Simulation summary

r2SCAN gives an O vacancy with added H near the SiO2/Si(001) interface (1.1 Å into the a-SiO2 from interface 1) (remark: one site in one model; one charge is only metastable; the same calculation in HSE06 missed its lab check) a Fermi energy relative to the Si VBM at which charge states +1 and 0 are equally stable of 1.08 eV, a Fermi energy relative to the Si VBM at which charge states +1 and -1 are equally stable of 1.11 eV and a Fermi energy relative to the Si VBM at which charge states 0 and -1 are equally stable of 1.13 eV.